{"compound": "bare TiN(100)", "system": "(1-ethyl-1,4-cyclohexadiene)(ethylbenzene)ruthenium adsorbed on a full inhibitor layer of aniline (bound by aniline → C6H6N* + ½ H2; 4.5 per nm²), less one molecule per cell,, 1.78 nm² cell, gas at 10 Pa", "method": "transition-state theory on r²SCAN+rVV10", "remark": "not checked against measurements; its electronic state is in doubt; with estimated vibrations", "log10 of the equilibrium fractional coverage of the molecular (non-dissociated) precursor state at 250 °C, ignoring its reactions": -7.8}
{"compound": "amorphous In-Ga-Zn oxide (In:Ga:Zn = 1:3:2)", "system": "O atom (bonded to 3 Ga; 3.73 Å from the defect) at interstitial H (charge +1; as a hydroxyl; nearest metals Ga at 2.5 Å, In at 2.6 Å, Zn at 2.7 Å, Ga at 2.9 Å and Ga at 3.3 Å)", "method": "DFT-r2SCAN", "remark": "not checked against measurements; a learned potential made the glass; without the cell's charged background, about 0.2 eV higher per unit of positive charge; with the core hole its sign may differ", "initial-state O 1s binding energy relative to the average for oxygen in the defect-free film [eV]": 0.12, "initial-state O 1s core-level binding energy shift relative to the same atom in the defect-free structure [eV]": 0.18}
{"compound": "the reaction CH3NC(CH3)NCH2* → CH2NC(CH3)NCH2* + H* on Ni-terminated δ-Ni2Si(100) (axes b < a < c)", "method": "rev-vdW-DF2", "remark": "not checked against measurements", "reaction energy with each species adsorbed separately [eV]": 0.59}
{"compound": "Si(100)-(2×1):H with one H on each dimer atom", "system": "etch step H2O2(g) → H2O (near the surface, with no covalent bond to it) + O (on the site's own Si and its neighbour Si), with the surface's Si-Si (the named bond) parted (the first reaction of H2O2 near the Si-Si dimer bond of (*Si)2(*SiH)Si(OH)), in-plane supercell area: 1.18 nm2", "method": "HSE06-D3(BJ)//r²SCAN+rVV10", "remark": "r2SCAN+rVV10 missed its lab check on barriers; another bond may react more easily", "intrinsic barrier from the adsorbed state [eV]": 0.98, "E_TS − E_separated reactants [eV]": 0.61, "reverse reaction barrier [eV]": 6.22}
{"compound": "Zr at the Σ5 (310)[001] symmetric tilt grain boundary in bcc Mo", "system": "substituting on the most compressed Mo site, one solute atom per 0.78 nm²", "method": "DFT-r2SCAN", "remark": "this method missed its lab check", "impurity segregation energy with respect to the substitutional position in bulk Mo (negative = attractive) [eV]": 0.07}
{"compound": "tantalum", "space_group": "Im-3m", "system": "substitutional Ir on the Ta site at the maximum of the generalized stacking fault energy (GSFE) curve for 1/2[1-11] slip on the (110) plane", "method": "RPBE on r²SCAN geometries", "remark": "not checked against measurements", "ΔE_seg (site adjacent to the fault plane, nearest position, negative = segregation favored) [eV]": 0.218, "ΔE_seg (most favorable site near the fault, negative = segregation favored) [eV]": 0.020}
{"compound": "the aqueous cleavage of the Si-O bond of Si(OH)F2-OSiH3 (a cluster model of SiO2) by HF2⁻", "system": "6 further explicit waters, etchant at 1 mol/L, associative path", "method": "r²SCAN-D4/SMD//B3LYP-D4", "remark": "this method missed its lab check; the change with temperature is unreliable", "log10(k_Eyring/s⁻¹) per bond at 80 °C with 1 mol/L etchant": 7.7}
{"compound": "neodymium-doped TiO2 anatase (2 Nd in place of titanium and 1 vacant oxygen site in 8 formula units)", "system": "stress-free P1 structure, lowest-energy arrangement identified, parent anatase axes, a ≤ b", "method": "DFT-PBEsol", "remark": "not checked against measurements; the anatase cell is probably only metastable; the anatase cell is partly reconstructed", "lattice parameter a [angstrom]": 3.716, "lattice parameter b [angstrom]": 3.968, "cell parameter along the c axis [angstrom]": 10.729, "V_f.u. [Å³]": 38.94, "largest deviation of α, β or γ from 90° [°]": 8.8}
{"compound": "IGZO", "space_group": "P2/m", "system": "phosphorus on the oxygen site (P_{O}), Ga and Zn ordered in rows, charge 0, spin 1/2, on the O site with 2 Ga and 2 Zn at a mean 2.03 Å, about Cs symmetry, nucleus: O with 1 Ga at 1.90 Å and 3 In at 2.18 to 2.24 Å, 3.09 Å from the atom with the most spin, mean of 2 alike", "method": "DFT-HSE06", "remark": "this charge is never the stable one", "Fermi contact hyperfine coupling a_iso of ¹⁷O [MHz]": -12.2, "electron–nuclear dipolar coupling constant T for ¹⁷O (A∥ = A_iso + 2T) [MHz]": -3.57, "¹⁷O quadrupole coupling constant [MHz]": -1.67, "electric field gradient asymmetry parameter": 0.35, "spin density integrated over the atom's Voronoi cell [electrons]": 0.023, "s-orbital spin population in the atom's PAW sphere [electrons]": 0.002}
{"compound": "Cl at a (11-21)[1-100] STGB in hcp Ru", "system": "Ru-site substitution, solute areal density 2.39 nm⁻²", "method": "PBEsol + Landauer transport", "remark": "the same calculation in r2SCAN missed its lab check on pure metals' clean boundaries", "segregation-induced change in GB specific resistance [fΩ m²]": 0.173, "resistance-area product [fΩ m²]": 0.571, "average electron reflection coefficient [%]": 47.1, "specific Landauer conductance (per unit area) [×10¹⁵ S/m²]": 0.8253}
{"compound": "monoclinic ZrO2", "space_group": "P21/c", "system": "interstitial O, charge 0, on the O site with 3 Zr at 2.05 to 2.16 Å", "method": "DFT-r2SCAN", "O Bader charge averaged over 2 atoms located 2.6 Å from the center of the defect [e]": -1.35, "O Bader charge averaged over 2 atoms located 2.7 Å from the center of the defect [e]": -1.30, "O Bader charge averaged over 2 atoms located 2.9 Å from the center of the defect [e]": -1.35, "Bader charge on a single Zr atom at 3.1 Å from the defect centre [e]": 2.66, "Bader charge on a single O atom at 3.1 Å from the defect centre [e]": -1.36, "Bader charge on a single Zr atom at 3.2 Å from the defect centre [e]": 2.66}
{"compound": "SiGe (F-43m) with C on 3.12% of the Si sites (7.3×10²⁰ cm⁻³)", "system": "ordered alloy, periodic array of neutral dopants, at the undoped r2SCAN lattice, no spin-orbit coupling", "method": "DFT-r2SCAN", "remark": "not checked against measurements", "free-carrier-to-dopant ratio n_free/N_dop (carriers in host bands)": 0.00}
{"compound": "zinc blende gallium phosphide", "system": "nitrogen at an interstitial site (N_{i}), at the global minimum of its migration energy profile", "method": "DFT-r2SCAN", "remark": "not checked against measurements", "Ω_rel at q = 0 [Å³]": 11.0}
{"compound": "the gas-phase dissociative electron attachment e⁻ + IrH2Cl2 → IrH2Cl⁻ + Cl", "method": "PBE0-D3(BJ)//ωB97X-D3(BJ)", "remark": "not checked against measurements", "thermochemical threshold at 0 K [eV]": 1.06}
{"compound": "amorphous In-Ga-Zn-O (In:Ga:Zn = 1:1:4)", "system": "O atom (bonded to 2 Ga and 1 Zn; 3.04 Å from the defect) at an O vacancy holding one H (charge -1; as H on metal; the missing O was bonded to 1 Ga and 2 Zn; nearest metals Zn at 1.6 Å, Zn at 1.7 Å, Zn at 2.1 Å, Zn at 2.2 Å and Zn at 3.3 Å)", "method": "DFT-r2SCAN", "remark": "such values missed their lab check; a learned potential made the glass; it may ionize in a larger cell; metals trap two of the electrons, and in HSE06 such forms are almost never as stable as charge +1; includes a lasting rearrangement of the glass", "¹⁷O quadrupolar coupling constant C_Q [MHz]": 4.55, "quadrupolar asymmetry parameter η_Q": 0.44}
{"compound": "atomic Cl on the hydroxylated (001) face of monoclinic HfO2, 7.6 bridging OH per nm²", "system": "adsorbate density 0.95 nm^-2", "method": "ωB97M-V//r²SCAN+rVV10", "remark": "not checked against measurements", "adsorption energy, negative when adsorption is favourable [eV]": -1.00, "adsorption energy per half Cl2 molecule consumed, free Cl2 as reference [eV]": 0.25}